First-principles data

formula	case	method	remark	result
clean distorted cubic-phase TaN(100)	MoCl5 adsorbed on a full inhibitor layer of pyridine (bound by pyridine → C5H4N* + ½ H2; 5.2 per nm²), 1.54 nm² periodic slab, gas held at 10 Pa	transition-state theory on r2SCAN+rVV10	not checked against measurements; each molecule is taken to wait as the bound ion; the adsorbed precursor is ionized, so this holds only at about one per cell; the ideal slab's distortion is peculiar to this cell; the reference layer relaxed to a lower form; with estimated vibrations	common logarithm of the fraction of sites occupied by the intact molecule at equilibrium at 400 °C, disregarding reactions 0.0
clean Mo(110)	reaction Mo(CO)6 → Mo(CO)6* (between the inhibitors) at a full inhibitor layer of (dimethylamino)trimethylsilane (bound by SiMe3(NMe2) → SiC5H14N* + ½ H2; 2.0 per nm²), 1.54 nm² periodic slab, gas held at 10 Pa	transition-state theory on r2SCAN+rVV10	not checked against measurements; from a constrained structure, not a true saddle; its electronic state is in doubt; the inhibitors move aside, over an unknown barrier; the top may be a constrained point on the way into the layer; with estimated vibrations	log10 of the prefactor of the reaction from the adsorbed state in s⁻¹ at 250 °C 9.4; common logarithm of the forward reaction rate coefficient (per second, from the adsorbed state) at 250 °C 5.1
bare Cu(110)	reaction Ru(EtCp)2 → C14H17Ru* + H* (by C-H scission; Ru(EtCp)2 = bis(ethylcyclopentadienyl)ruthenium), 1.08 nm² cell	RPBE//r2SCAN+rVV10	r2SCAN+rVV10 missed its lab check on barriers; crowded by its periodic images	activation energy from the adsorbed state 1.51 eV
clean W(110)	reaction [C2H5O]* + HfCl4 → Cl* + [C2H5O]HfCl3 at a full inhibitor layer of (3-aminopropyl)triethoxysilane (bound by APTES → SiC7H18NO2* + C2H5O*; 1.3 per nm²), 1.48 nm² periodic slab, gas held at 10 Pa	transition-state theory on r2SCAN+rVV10	not checked against measurements; the reference layer relaxed to a lower form; with estimated vibrations	log10 of the net rate per site in s⁻¹ at 150 °C, ignoring competing reactions -6.8; log10 of the net rate per site in s⁻¹ at 250 °C, ignoring competing reactions -5.8; log10 of the net rate per site in s⁻¹ at 350 °C, ignoring competing reactions -5.1
a-Al₂O₃ with a surface OH coverage of 7.2 per nm²	reaction [C8H17O3P]H* + MoO2Cl2 → [C8H17O3P]MoO2Cl* + HCl at a full inhibitor layer of octylphosphonic acid (bound by OctPO3H2 → OctPO3H2*; 4.5 per nm²), slab cell with a surface area of 1.11 nm²	r2SCAN+rVV10	not checked against measurements; a chelated product may be lower; one patch of a glass that a learned potential made; the reference layer relaxed to a lower form; the slab has a lower form	reaction energy from the separated reactants to the separated products 1.15 eV
a-HfO₂ with a surface OH coverage of 6.7 per nm²	tris(methylcyclopentadienyl)yttrium adsorbed on a full inhibitor layer of butanethiol (bound by BuSH + OH* → C4H9S* + H2O; 3.3 per nm²), 1.19 nm² periodic slab, gas held at 10 Pa	transition-state theory on optB88-vdW//r2SCAN+rVV10	not checked against measurements; crowded by its periodic images; one patch of a glass that a learned potential made; with estimated vibrations	common logarithm of the fraction of sites occupied by the intact molecule at equilibrium at 250 °C, disregarding reactions -3.0
Ge(100) (2×1) reconstructed surface with every dimer atom capped by one H	reaction AsH3 → AsH2* + H*, slab cell with a surface area of 1.28 nm²	HSE06-D3(BJ)//r2SCAN+rVV10	not checked against measurements	reaction energy with the products still adsorbed, referenced to the separated reactants 0.24 eV
dimerized Si(100)-(2×1) slab bearing one NH₂ per dimer along one side of the row and one H per dimer along the other	reaction Si-H* + RuCp2 → Si-Ru(C5H5)* + CpH (RuCp2 = bis(cyclopentadienyl)ruthenium), slab cell with a surface area of 1.18 nm²	rev-vdW-DF2//r2SCAN+rVV10	not checked against measurements	reaction energy with the products still adsorbed, referenced to the separated reactants 1.37 eV; reaction energy from the separated reactants to the separated products 1.69 eV; reaction energy including product desorption, relative to the separated reactants, with the surface annealed 1.57 eV; desorption energy of the gaseous by-product 0.32 eV
a-SiO₂ with a surface OH coverage of 4.1 per nm²	reaction O-[C10H23Si]* + MoCl5 → O-MoCl4* + [C10H23Si]Cl at a full inhibitor layer of (dimethylamino)dimethyl(octyl)silane (bound by SiMe2(nOct)(NMe2) + H* → SiC10H23* + C2H7N; 2.8 per nm²), less one molecule per cell,, 1.45 nm² periodic slab, gas held at 10 Pa	transition-state theory on r2SCAN+rVV10	not checked against measurements; one patch of a glass that a learned potential made; the reference layer relaxed to a lower form; the slab has a lower form; with estimated vibrations	log10 of the net rate per site in s⁻¹ at 250 °C, ignoring competing reactions -23.4; log10 of the net rate per site in s⁻¹ at 400 °C, ignoring competing reactions -18.7; log10 of the net rate per site in s⁻¹ at 550 °C, ignoring competing reactions -15.6
Ru(0001)-(2×2)-O (0.25 ML, hcp sites)	reaction Ru(EtCp)2 → C14H17Ru* + H* (by C-H scission, on the surface's metal atoms; Ru(EtCp)2 = bis(ethylcyclopentadienyl)ruthenium) at a full inhibitor layer of aniline (bound by aniline → C6H6N* + ½ H2; 4.0 per nm²), less one molecule per cell,, 1.76 nm² periodic slab, gas held at 10 Pa	transition-state theory on optB88-vdW//r2SCAN+rVV10	not checked against measurements; assumes that the H is carried off; with estimated vibrations	log10 of the net rate per site in s⁻¹ at 150 °C, ignoring competing reactions -1.3; log10 of the net rate per site in s⁻¹ at 250 °C, ignoring competing reactions -1.2; log10 of the net rate per site in s⁻¹ at 350 °C, ignoring competing reactions -1.1
GaN(0001) slab in which three of every four top gallium atoms carry OH and the fourth carries H₂O	reaction O-H* + RuO4 → O-RuO3(OH)*, 1.05 nm² periodic slab, gas held at 10 Pa	transition-state theory on HSE06-D3(BJ)//r2SCAN+rVV10	r2SCAN+rVV10 missed its lab check on sticking probabilities; a higher saddle may lie on the way; a lower path may exist; its electronic state is in doubt; other bonds change too; the polar slab has an unscreened field; the product can fall back, so it assumes a further step that takes 1 s; the slab has a lower form	log10 of the net rate per site in s⁻¹ at 150 °C, ignoring competing reactions -18.6; log10 of the net rate per site in s⁻¹ at 250 °C, ignoring competing reactions -17.5; log10 of the net rate per site in s⁻¹ at 350 °C, ignoring competing reactions -16.8; log10 of the net rate per site in s⁻¹ at 450 °C, ignoring competing reactions -16.3
bare TiN(100) surface	reaction [C2H5S]* + Ru(EtCp)2 → EtCp* + [C2H5S]Ru(EtCp) (Ru(EtCp)2 = bis(ethylcyclopentadienyl)ruthenium) at a full inhibitor layer of ethanethiol (bound by EtSH → C2H5S* + ½ H2; 5.0 per nm²), slab cell with a surface area of 1.78 nm²	r2SCAN+rVV10	not checked against measurements; other bonds change too	reaction energy from the separated reactants to the separated products 3.80 eV
amorphous WO3 with 4.1 OH per nm² (a model of tungsten's native oxide), carrying the product of Ru(PhEt)(Et-chd) → Ru(PhEt)* + Et-chd	reaction Ru(PhEt)* + H2 → RuH(PhEt·H)*, slab cell with a surface area of 1.46 nm²	HSE06-D3(BJ)//r2SCAN+rVV10	not checked against measurements; its electronic state is in doubt; one patch of a glass that a learned potential made; the precursor's own reaction is doubtful	reaction energy with the products still adsorbed, referenced to the separated reactants 0.19 eV
wurtzite-structure (B4) CoO(0001) with 5.7 bridging OH per nm², standing in for the native oxide of cobalt	reaction [C4H9O3P]* + MoO2Cl2 → Cl* + [C4H9O3P]MoO2Cl* at a full inhibitor layer of butylphosphonic acid (bound by BuPO3H2 → PC4H10O3* + H*; 2.8 per nm²), less one molecule per cell,, 1.40 nm² periodic slab, gas held at 10 Pa	transition-state theory on r2SCAN+rVV10	not checked against measurements; other bonds change too; the product can fall back, so it assumes a further step that takes 1 s; with estimated vibrations	log10 of the net rate per site in s⁻¹ at 250 °C, ignoring competing reactions -3.2; log10 of the net rate per site in s⁻¹ at 400 °C, ignoring competing reactions -2.3; log10 of the net rate per site in s⁻¹ at 550 °C, ignoring competing reactions -2.4
model Ru native oxide: disordered RuO₂ overlayer on Ru(0001), 3.8 OH per nm²	reaction C6H6N* + H2O → aniline + OH* at a full inhibitor layer of aniline (bound by aniline + OH* → C6H6N* + H2O; 3.8 per nm²), slab cell with a surface area of 1.57 nm²	rev-vdW-DF2//r2SCAN+rVV10	r2SCAN+rVV10 missed its lab check on layers' densities and losses; its electronic state is in doubt; one patch of a glass that a learned potential made	reaction energy with the products still adsorbed, referenced to the separated reactants 0.15 eV; reaction energy from the separated reactants to the separated products 0.86 eV
a-InGaZnO₄ with a surface OH coverage of 6.9 per nm²	reaction HfCp(NMe2)3 → Hf(C5H5)(NMe2)2* + NMe2* (with further changes of bonds; HfCp(NMe2)3 = (cyclopentadienyl)tris(dimethylamido)hafnium), slab cell with a surface area of 1.16 nm²	rev-vdW-DF2//r2SCAN+rVV10	not checked against measurements; one patch of a glass that a learned potential made; other bonds change too; the slab has a lower form	reaction energy with the products still adsorbed, referenced to the separated reactants -1.23 eV
Cu₂O(100) with 5.6 bridging OH/nm² (model of native copper oxide)	HfCl4 adsorbed on a full inhibitor layer of bis(dimethylamino)dimethylsilane (bound by SiMe2(NMe2)2 + H* → SiC4H12N* + C2H7N; 1.4 per nm²), less one molecule per cell,, 1.43 nm² periodic slab, gas held at 10 Pa	transition-state theory on optB88-vdW//r2SCAN+rVV10	not checked against measurements; with estimated vibrations	common logarithm of the fraction of sites occupied by the intact molecule at equilibrium at 250 °C, disregarding reactions 0.0
chlorine-passivated Si₀.₅Ge₀.₅(100)-(2×1) surface with a single Cl on every dimer atom	reaction PH2(tBu) → PH(tBu)* + H* (PH2(tBu) = (tert-butyl)phosphine), slab cell with a surface area of 1.22 nm²	r2SCAN+rVV10	this method missed its lab check on barriers; a lower, reacted state exists; one random arrangement of the alloy	activation energy from the adsorbed state 1.08 eV
amorphous Si₂N₂O (1.7 NH₂/nm², 3.4 OH/nm², 3.4 NH/nm²)	reaction O-H* + Ru(PhEt)(Et-chd) → O-Ru(PhEt)(Et-chd·H)* (Ru(PhEt)(Et-chd) = (1-ethyl-1,4-cyclohexadiene)(ethylbenzene)ruthenium), 1.18 nm² periodic slab, gas held at 10 Pa	transition-state theory on rev-vdW-DF2//r2SCAN+rVV10	this method missed its lab check on sticking probabilities; a lower path may exist; its edge-sharing tetrahedra may be unusually reactive; one patch of a glass that a learned potential made; the product can fall back, so it assumes a further step that takes 1 s; the slab has a lower form	log10 of the net rate per site in s⁻¹ at 150 °C, ignoring competing reactions -14.6; log10 of the net rate per site in s⁻¹ at 250 °C, ignoring competing reactions -14.9; log10 of the net rate per site in s⁻¹ at 350 °C, ignoring competing reactions -15.1; log10 of the net rate per site in s⁻¹ at 450 °C, ignoring competing reactions -15.3
clean Co(0001)	reaction Mo(PhEt)2 → Mo(PhEt)* + PhEt* (Mo(PhEt)2 = bis(ethylbenzene)molybdenum), 1.47 nm² periodic slab, gas held at 10 Pa	transition-state theory on r2SCAN+rVV10	this method missed its lab check on sticking probabilities; a structure isn't fully relaxed; from a constrained structure, not a true saddle; with estimated vibrations	base-10 logarithm of the reactive sticking coefficient, 250 °C 0.0
bare Cu(111) against SiOCH (modelled by methylated amorphous SiO₂ with 2.8 Si-CH₃ and 1.4 OH per nm²)	initial uptake of bis(cyclopentadienyl)dimethylhafnium with no inhibitor, under 10 Pa of precursor	transition-state theory on optB88-vdW//r2SCAN+rVV10 (no better than guessing on published processes)	r2SCAN+rVV10 missed its lab check on sticking probabilities; first steps on ideal surfaces, not a film's selectivity; one patch of a glass that a learned potential made; the limits are for a further step that takes 1 s or no time; the slab may have a lower form; this approach missed its lab check on selectivity; uptake on Cu(111) may be too high	lower limit of log10 of the uptake-rate ratio Cu(111)/SiOCH at 150 °C -8.1; lower limit of log10 of the uptake-rate ratio Cu(111)/SiOCH at 250 °C -6.1; lower limit of log10 of the uptake-rate ratio Cu(111)/SiOCH at 350 °C -4.7; maximum log10 ratio of uptake rates, Cu(111) over SiOCH, at 150 °C (upper bound) -4.2; maximum log10 ratio of uptake rates, Cu(111) over SiOCH, at 250 °C (upper bound) -3.2; maximum log10 ratio of uptake rates, Cu(111) over SiOCH, at 350 °C (upper bound) -2.5
amorphous MoO3 with 4.1 OH per nm² (a model of molybdenum's native oxide)	reaction [C4H9S]* + Ru(tmm)(CO)3 → [C4H9S]Ru(tmm)(CO)2* + CO (Ru(tmm)(CO)3 = tricarbonyl(trimethylenemethane)ruthenium) at a full inhibitor layer of butanethiol (bound by BuSH + OH* → C4H9S* + H2O; 4.1 per nm²), less one molecule per cell,, 1.46 nm² cell	r2SCAN+rVV10	not checked against measurements; from a constrained structure, not a true saddle; one patch of a glass that a learned potential made	ETS relative to the separated reactants 1.20 eV; activation energy from the adsorbed state 1.98 eV
hydroxylated rutile SnO2(110), with 4.7 terminal OH and 4.7 bridging OH per nm²	reaction O-H* + HfCp(NMe2)3 → O-Hf(NMe2)3* + CpH (with further changes of bonds; HfCp(NMe2)3 = (cyclopentadienyl)tris(dimethylamido)hafnium), 1.29 nm² cell	rev-vdW-DF2//r2SCAN+rVV10	r2SCAN+rVV10 missed its lab check on barriers; a higher saddle may lie on the way; a lower path may exist; an electron probably moves on adsorption; sensitive to the slab's thickness	activation energy from the adsorbed state 1.07 eV
amorphous Si₃N₄ with 4.3×10¹⁴ cm⁻² NH₂ and 4.3×10¹⁴ cm⁻² NH	reaction N-H* + HfCp(NMe2)3 → N-Hf(C5H5)(NMe2)2* + HNMe2 (HfCp(NMe2)3 = (cyclopentadienyl)tris(dimethylamido)hafnium) at a full inhibitor layer of octylphosphonic acid (bound by OctPO3H2 + NH2* → PC8H18O3* + NH3; 4.3 per nm²), 1.16 nm² periodic slab, gas held at 10 Pa	transition-state theory on ωB97M-V//r2SCAN+rVV10	not checked against measurements; from a constrained structure, not a true saddle; its edge-sharing tetrahedra may be unusually reactive; one patch of a glass that a learned potential made; other bonds change too; the final products' energy is unknown; the slab has a lower form; with estimated vibrations	log10 of the net rate per site in s⁻¹ at 150 °C, ignoring competing reactions -160.4; log10 of the net rate per site in s⁻¹ at 250 °C, ignoring competing reactions -130.5; log10 of the net rate per site in s⁻¹ at 350 °C, ignoring competing reactions -110.3
hydroxyl-covered hexagonal La₂O₃(0001) (OH coverage 10.0 nm⁻²)	reaction Ru(tmm)(CO)3 → RuC7H6O3* (in which the surface's O-H bond parts; Ru(tmm)(CO)3 = tricarbonyl(trimethylenemethane)ruthenium) at a full inhibitor layer of aniline (bound by aniline + OH* → C6H6N* + H2O; 3.3 per nm²), 1.20 nm² periodic slab, gas held at 10 Pa	transition-state theory on HSE06-D3(BJ)//r2SCAN+rVV10	not checked against measurements; includes a rearrangement of the surface; other bonds change too; the inhibitors move aside, over an unknown barrier; the slab has a lower form; the surface has many forms, and lower ones may exist; with estimated vibrations	log10 of the reverse rate constant in s⁻¹ at 250 °C -3.9
bare W₂N(001) isostructural with tetragonal β-Mo₂N	reaction HfCl4 → HfCl3* + Cl* at a full inhibitor layer of (dimethylamino)trimethylsilane (bound by SiMe3(NMe2) → SiC5H14N* + ½ H2; 2.0 per nm²), less one molecule per cell,, slab cell with a surface area of 1.46 nm²	r2SCAN+rVV10	its electronic state is in doubt; the slab has a lower form	Bader charge on the reacting Hf atom in the transition state 1.88 e; Bader charge on the reacting Cl atom in the transition state -0.67 e